## zinc-blende GeSi (F-43m), Be on Ge's site, ordered model, charge -2, no free-carrier scattering, 1e20 defects/cm³
r2SCAN + T-matrix and Boltzmann transport results
remark: this method missed its lab check on dopants that give free carriers; the real, disordered material conducts heat much less well
reduction of the lattice thermal conductivity at 300 K: 38 %
added thermal resistivity at 300 K: 4.9 m K/kW

## α-Al2O3 (R-3c), Y on the Al site, neutral defects, 1 × 10²⁰ cm⁻³, directionally averaged
HSE06 (partly with r2SCAN force constants) + T-matrix and Boltzmann transport results
remark: the same calculation in r2SCAN missed its lab check
reduction of the lattice thermal conductivity at 300 K: 28 %
added thermal resistivity at 300 K: 10 m K/kW

## 4H-SiC, Sn on the C site, 4H, C(h) site, neutral defects at 1×10²⁰ cm⁻³, directionally averaged
PBEsol (partly with r2SCAN force constants) + T-matrix and Boltzmann transport results
remark: the same calculation in r2SCAN missed its lab check; from a small supercell, whose images affect the defect strongly
reduction of the lattice thermal conductivity at 300 K: 68 %
added thermal resistivity at 300 K: 5.0 m K/kW

## alpha-Ga2O3 (R-3c), As on Ga's site, charge +2, no free-carrier scattering, 1e20 defects/cm³, averaged over directions
PBEsol (partly with r2SCAN force constants) + T-matrix and Boltzmann transport results
remark: the same calculation in r2SCAN missed its lab check on dopants that give free carriers; the defect's scattering is probably a little low
reduction of the lattice thermal conductivity at 300 K: 5.4 %
added thermal resistivity at 300 K: 3.8 m K/kW

## diamond cubic Si (Fd-3m), substitutional Co, 1E20 defects/cc, defect charge +1, free-carrier scattering off
PBEsol (partly with r2SCAN force constants) + T-matrix and Boltzmann transport results
remark: the same calculation in r2SCAN missed its lab check on dopants that give free carriers; from a small supercell, whose images affect the defect strongly; sensitive to a small gap between the defect's levels
reduction of the lattice thermal conductivity at 300 K: 44 %
added thermal resistivity at 300 K: 5.9 m K/kW

## ZnInGaO4 (R3m), Sb on the Ga site, direction-averaged, ordered cell, neutral charge state, n_def = 1×10^20 cm^-3
PBEsol (partly with r2SCAN force constants) + T-matrix and Boltzmann transport results
remark: the same calculation in r2SCAN missed its lab check; the real, disordered material conducts heat much less well; probably a little high, from the phonon mesh
reduction of the lattice thermal conductivity at 300 K: 32 %
added thermal resistivity at 300 K: 20 m K/kW

## B3 AlP, Ga on the Al site, charge q = 0, n_def = 1×10²⁰ cm⁻³
r2SCAN + T-matrix and Boltzmann transport results
remark: this method missed its lab check
reduction of the lattice thermal conductivity at 300 K: 41 %
added thermal resistivity at 300 K: 6.6 m K/kW

## zinc-blende InP (F-43m), N on P's site, neutral, 1e20 defects/cm³
r2SCAN + T-matrix and Boltzmann transport results
remark: this method missed its lab check
reduction of the lattice thermal conductivity at 300 K: 36 %
added thermal resistivity at 300 K: 8.6 m K/kW

## c-In2O3, Mo on the In site, In site with C2 symmetry, charge state +3, free-carrier scattering neglected, defect concentration 1 × 10²⁰ cm⁻³
r2SCAN + T-matrix and Boltzmann transport results
remark: this method missed its lab check on dopants that give free carriers; the defect's scattering is probably a little low
reduction of the lattice thermal conductivity at 300 K: 18 %
added thermal resistivity at 300 K: 17 m K/kW

## zinc blende AlAs (F-43m), C on the Al site, charge-neutral paramagnetic centers with 1 unpaired electron, N_def = 1×10^20 cm^-3
r2SCAN + T-matrix and Boltzmann transport results
remark: this method missed its lab check; leaves out scattering by the defect's spin or reorientation; the change in the bonds probably reaches beyond the atoms calculated
reduction of the lattice thermal conductivity at 300 K: 48 %
added thermal resistivity at 300 K: 9.1 m K/kW

## BN (F-43m), Al on the B site, charge q = 0, n_def = 1×10²⁰ cm⁻³
PBEsol (partly with r2SCAN force constants) + T-matrix and Boltzmann transport results
remark: the same calculation in r2SCAN missed its lab check
reduction of the lattice thermal conductivity at 300 K: 47 %
added thermal resistivity at 300 K: 1.0 m K/kW

## zinc blende BP (F-43m), Mg on the B site, 1E20 defects/cc, defect charge -1, free-carrier scattering off
r2SCAN + T-matrix and Boltzmann transport results
remark: this method missed its lab check on dopants that give free carriers
reduction of the lattice thermal conductivity at 300 K: 65 %
added thermal resistivity at 300 K: 3.9 m K/kW